Compound; Case; Method; Remark; Quadrupole coupling C_Q of ⁷¹Ga [MHz]
glassy InGaZnO₄; "Ga atom (bonded to 4 O; 2.67 Å from the defect) at interstitial H (charge -1; as a hydroxyl; nearest metals Ga at 2.7 Å, In at 2.8 Å, In at 2.8 Å, Zn at 2.9 Å and In at 2.9 Å)"; LAK on r²SCAN geometries; "such values missed their lab check; a learned potential made the glass; it may ionize in a larger cell; metals trap two of the electrons, and in HSE06 such forms are almost never as stable as charge +1"; 18.6